| formula | symmetry | system | functional | remark | result |
|---|---|---|---|---|---|
| low-density non-crystalline InGaZnO4 (mass density 5.53 g/cm³) | - | O atom (bonded to 2 In and 1 Ga; 3.57 Å from the defect) at interstitial H (charge -1; as a hydroxyl; nearest metals Ga at 2.4 Å, In at 2.6 Å, In at 2.7 Å, Ga at 2.7 Å and Ga at 2.9 Å) | HSE06 on r2SCAN geometries | such values missed their lab check; a learned potential made the glass; metals trap two of the electrons, and in HSE06 such forms are almost never as stable as charge +1 | ¹⁷O quadrupole coupling C_Q (eQV_zz/h) 3.56 MHz |
| gaseous GaH2Cl⁻ | - | doublet, anion of: chlorodihydridogallium | ωB97X-D3(BJ) | - | distance from the gallium centre to a ligand hydrogen atom 1.614 Å; d(Ga–Cl) 2.313 Å; angle Cl-Ga-H 106 deg; θ(H–Ga–H) 115 deg |
| RhAl | Pm-3m | free-standing 0.48 nm diameter [100] nanowire, 4 atoms per repeat, as Al2Rh2, 300 K, current along the wire | r2SCAN meta-GGA | not checked against measurements; magnetic here, unlike the bulk, perhaps spuriously | ballistic conductance G_b with E_F shifted by -0.2 eV 1.99 G₀; ballistic conductance G_b with E_F shifted by -0.1 eV 2.00 G₀; ballistic conductance G_b with E_F shifted by +0.1 eV 2.00 G₀; ballistic conductance G_b with E_F shifted by +0.2 eV 1.99 G₀ |
| dehydrated amorphous SiO2 surface exposing strained silicon atoms and bearing 1.4 free OH groups per square nanometer | - | surface O atom (bonded to Si, and to Si of the adsorbate; 0.8 Å below the adsorbate-free surface's top heavy atom) beside reacted Si(nPr)Cl3 (split into C3H7Cl2Si (on O) and Cl (on Si)), coverage 0.69 per nm² | PBEsol ΔSCF on r2SCAN+rVV10 geometries | its lab check passed, but had no case like this; one small patch, and a learned potential made the glass; the surface is metastable, as it has a lower form; other products may be lower | O 1s XPS binding energy referred to the vacuum level of the surface before adsorption and calibrated to a single measured peak 538.00 eV; oxygen 1s core-electron binding energy shift (ΔCEBE) from the same level in the substrate -0.18 eV |
| bare, unpassivated (100) TiN | - | surface Ti atom (bonded to 5 N, and to C of the adsorbate; 0.2 Å above the adsorbate-free surface's top heavy atom) beside intact adsorbed tricarbonyl(1,3-cyclohexadiene)ruthenium, coverage 0.86 per nm² | RPBE ΔSCF on r2SCAN+rVV10 geometries | its lab check passed, but had no case like this | titanium 2p3/2 core-electron binding energy shift (ΔCEBE) from the same level in the substrate 0.00 eV |
| monoclinic HfO2 | - | fluorine–nitrogen complex (F_O–N_i), charge +1, spin 1/2, on the O site with 3 Hf at a mean 2.08 Å, about C1 symmetry, nucleus: N with 1 O at 1.39 Å and 4 Hf at 2.20 to 2.92 Å, part of the defect and with the most spin | HSE06 hybrid DFT | this charge is never the stable one | isotropic ¹⁴N hfcc 25.9 MHz; nitrogen-14 anisotropic hyperfine parameter (A∥ − a)/2 38.9 MHz; ¹⁴N nuclear quadrupole coupling constant -6.11 MHz; η_Q 0.69; site spin magnetisation (Voronoi-cell integration) 0.727 electrons; s-orbital spin population in the atom's PAW sphere 0.018 electrons |
| formation of AlH* and N(CH3)3* from AlH(N(CH3)3)* on the (111)-oriented Pt surface | - | - | optB88-vdW//rev-vdW-DF2 | this method puts whole depositions too far uphill; a pose with a barely broken bond is lower | reaction energy at infinite separation of the adsorbed species -0.13 eV |
| CH3C(N)NCHO(a) → CH3C(N)NCO(a) + H(a) on the Cu(111) facet | - | - | harmonic transition-state theory on RPBE//rev-vdW-DF2 | - | log10 of the forward rate constant in s⁻¹ at 200 °C 6.1; log10 of the forward rate constant in s⁻¹ at 300 °C 7.6; log10 of the forward rate constant in s⁻¹ at 400 °C 8.6; log10 of the reverse rate coefficient in s⁻¹ per surface site at 300 °C, for unit coverages of the reacting species 6.6 |
| cubic CdTe | F-43m | 90° Shockley partials, Burgers vector 1/6⟨112⟩, line along ⟨110⟩, glide plane (111), core structure: glide set, unreconstructed, dipole array with cores 22 Å apart | HSE06 on r2SCAN geometries | this method missed its lab check; the cell has little or no gap, so it may not be converged | energy of the highest occupied state above the bulk valence band maximum, taken over both cores, for a bulk band gap of 1.52 eV 1.12 eV; lowest empty electronic level of the two cores, referenced to the bulk E_v (E_g,bulk = 1.52 eV) 1.35 eV |
| gas-phase reaction TiI4 + H2O2 → Ti(OOH)I3 + HI | - | - | ωB97M-V//ωB97X-D3(BJ) | this method missed its lab check on transition metals' reaction enthalpies | enthalpy of reaction at 298 K -24.5 kJ/mol; reaction free energy ΔG at 100 °C and 1 bar -26.8 kJ/mol; reaction free energy ΔG at 200 °C and 1 bar -27.9 kJ/mol; reaction free energy ΔG at 300 °C and 1 bar -29.3 kJ/mol; reaction free energy ΔG at 400 °C and 1 bar -30.9 kJ/mol |
| HfCp(NMe2)3 adsorbed on Si(100)-(2×1), with one F on each dimer atom | - | coverage 0.85 per nm², intact | r2SCAN+rVV10 | partly dissociated, with a bond stretched by over 18%; at best metastable, as a reacted form is lower in r2SCAN+rVV10 | min. d(Hf–F), adsorbate Hf to surface F 2.28 Å; min. d(N–Si), adsorbate N to surface Si 1.85 Å; largest Δd(Hf-N) on adsorption 0.401 Å; largest Δd(Hf-C) on adsorption -0.071 Å; largest Δd(C-N) on adsorption 0.043 Å |
| reaction Ru(C2H5)Cp(CO)2* → Ru(C2H5)Cp(CO)* + CO* on Ru(10-15) | - | - | rev-vdW-DF2 | this method puts whole depositions too far uphill | reaction energy at infinite separation of the adsorbed species -1.76 eV |
| lutetium-doped GaN, rocksalt phase, doping level 16.7% of cation sites | - | stress-free, one quasi-random Ga40Lu8N48 cell | r2SCAN+rVV10 | this method missed its lab check | energy relative to the wurtzite-type (B4) structure 633.8 meV per formula unit |
| wurtzite-structure GaN containing 4.17 at.% magnesium and 4.17 at.% tin relative to total cations | - | stress-free, one quasi-random Ga44Mg2Sn2N48 cell | r2SCAN+rVV10 | - | average QTAIM atomic charge of Ga 1.66 e; average QTAIM atomic charge of Mg 1.69 e; average QTAIM atomic charge of Sn 2.04 e; average QTAIM atomic charge of N -1.68 e |
| [Ru(HO2)(OH)(H2O)4]2+ cation in aqueous media | - | octahedral, triplet, ligand bound by 1 O, protonated at O; ligand, in any protonation state: peroxide | B3LYP-D4/C-PCM with no outer waters | - | O–H bond length for the most positively charged H 0.975 Å; ZPE correction 352.8 kJ/mol; coordination number of ruthenium 6 |
| amorphous AlN network | - | reaction Al-N + NH3 → Al-NH2 + H-N of one molecule with one Al-N bond, at one 2.06 Å bond picked for a low transition state, with the attacked Al bonded to 5 N, and the leaving N to 4 Al at angles of 99°, 116° and 137° to the bond | PBE0-D3(BJ) on r2SCAN+rVV10 geometries | not checked against measurements; a learned potential made the glass; other bonds change too; the search is unsure in glasses with a metal | energy of the pre-reaction complex relative to the gas-phase molecule and the bare glass 0.30 eV |
| Mo(NtBu)2(NMe2)2 adsorbed on β-Si3N4(0001) with 6.0 F and 6.0 NH per nm² | - | coverage 0.67 per nm², intact | ωB97M-V//r2SCAN+rVV10 | not checked against measurements | E_ads (negative for stable adsorption) -0.83 eV |
| gaseous phenol | - | - | binary-encounter-Bethe (BEB) theory on Hartree-Fock orbitals with an ωB97M-V threshold | - | maximum total ionisation cross section by electron impact 13.9 Å² |
| CH3CH(CH3)NCHCNC(CH3)CH3* + O* → CH3CH(CH3)NCHCNC(CH2)CH3* + OH* on Ni(111) | - | - | rev-vdW-DF2 | not checked against measurements | reaction energy at infinite separation of the adsorbed species 0.27 eV |
| HfO2/SiO2 on Si0.75Ge0.25(001) strained to Si | - | Ge atom (bonded to 2 Si at 2.36 to 2.38 Å, 1 Ge at 2.44 Å and 1 Sb at 2.63 Å; bonded to the added Sb; 1.8 Å into the Si0.75Ge0.25 from the Si0.75Ge0.25/SiO2 interface at the channel's lower face) at a Si dangling bond (backed by two Ge and one O) with Sb in place of the Si (charge 0; at the Si0.75Ge0.25/SiO2 interface at the channel's lower face) in a stack | HSE06 hybrid DFT | one small model of the interface; the alloy is an ordered stand-in | ground-state intrinsic atomic orbital (IAO) charge on the germanium atom -0.19 e |
| formation of Pt(CH2CHCH2)2(SiH3)2 from Pt(CH2CHCH2)2 and Si2H6 by gas-phase oxidative addition | - | - | r2SCAN-D4//ωB97X-D3(BJ) | the same calculation in ωB97M-V missed its lab check on transition metals' reaction enthalpies | enthalpy of reaction at 298 K -75.7 kJ/mol |
| gaseous Mg(NiPr2)2 | - | - | PBE0-D3(BJ) | - | total dipole moment 0.00 D; ε_HOMO -5.32 eV; computed frontier orbital energy gap 4.96 eV; E_ZPVE 1014.2 kJ/mol; S°_298 616 J/(mol K); harmonic frequency of the strongest IR band 1228 cm-1 |
| non-crystalline In-Zn oxide of metal composition In:Zn = 1:3 | - | O atom (bonded to 1 In and 3 Zn; 2.51 Å from the defect) at an O vacancy holding two H (charge 0; as two H on metals; the missing O was bonded to 3 In and 1 Zn; nearest metals In at 2.1 Å, Zn at 2.1 Å, In at 2.2 Å, In at 2.6 Å and Zn at 2.9 Å) | r2SCAN meta-GGA | not checked against measurements; a learned potential made the glass; with the core hole its sign may differ | initial-state O 1s core-level binding energy shift relative to the O average in the defect-free film -0.12 eV; initial-state O 1s core-level shift (CLS) from the same atom's binding energy in the pristine structure -0.26 eV |
| the reaction CH3* + O* → CH2* + OH* on Mo(111) | - | - | rev-vdW-DF2 | - | C–H distance in the transition state, breaking bond 1.47 Å; forming H-O bond distance at the TS 1.28 Å; ν_imag of the transition state (magnitude, slab frozen) 1514 cm-1; q_Bader(ads) at the TS -1.50 e; E_ZPE(TS) − E_ZPE(IS) -0.13 eV |
| substitutional Hf on an Zn site with added H near the amorphous HfO2/amorphous InGaZn4O7 interface | - | 2.1 Å into the amorphous InGaZn4O7 from interface 1 | HSE06 hybrid DFT | one site in one model | integrated spin density in charge state +3 0.00 Bohr magnetons |
| the reaction CH2* → CH* + H* on Ru/Si-terminated CsCl-type RuSi(110) | - | - | optB88-vdW//rev-vdW-DF2 | not checked against measurements | reaction energy at infinite separation of the adsorbed species 0.05 eV |
| scandium–bismuth neutral-atom pair in isolation | - | lowest electronic state found, relative to the separate atoms | scalar-relativistic r2SCAN | not checked against measurements | interaction energy ΔE_int at 0.3 Å 9838.5 eV; interaction energy ΔE_int at 0.35 Å 6607.3 eV; interaction energy ΔE_int at 0.4 Å 4545.3 eV; interaction energy ΔE_int at 0.45 Å 3224.0 eV; interaction energy ΔE_int at 0.5 Å 2357.5 eV; interaction energy ΔE_int at 0.6 Å 1330.5 eV |
| orthorhombic Cu5Cs2Se4 | Cmcm | r2SCAN structure, axes a < c < b | HSE06 hybrid DFT | - | ballistic conductance per unit area across the (001) plane 0.0304 ×10¹⁵ S/m²; ballistic conductance per unit area across the (100) plane 0.245 ×10¹⁵ S/m²; ballistic conductance per unit area across the (010) plane 0.0124 ×10¹⁵ S/m²; ballistic conductance per unit area across the (110) plane 0.241 ×10¹⁵ S/m²; ballistic conductance per unit area across the (101) plane 0.236 ×10¹⁵ S/m²; ballistic conductance per unit area across the (011) plane 0.0267 ×10¹⁵ S/m² |
| amorphous In-Ga-Zn oxide (In:Ga:Zn = 2:1:1) | - | O atom (bonded to 4 In; 3.02 Å from the defect) at interstitial H (charge -1; as H on metal; nearest metals In at 1.8 Å, Ga at 2.4 Å, In at 2.6 Å, In at 3.2 Å and Zn at 3.4 Å) | r2SCAN meta-GGA | such values missed their lab check; a learned potential made the glass; usually not the lowest form at this charge; includes a lasting rearrangement of the glass | ¹⁷O quadrupole coupling C_Q (eQV_zz/h) -1.13 MHz; asymmetry parameter η of the electric field gradient tensor 0.50 |
| α-Al2O3 | R-3c | antimony at the aluminum position (SbAl), charge +1, spin 1/2, about C3 symmetry, nucleus: Al with 6 O at 1.83 to 2.00 Å, 3.47 Å from the atom with the most spin, mean of 3 alike | DD-PBE0 on HSE06 geometries | this charge is never the stable one; the isotropic part lacks core polarization | a_iso(²⁷Al) -2.27 MHz; ²⁷Al anisotropic hyperfine constant b (A∥ = a + 2b) 0.49 MHz |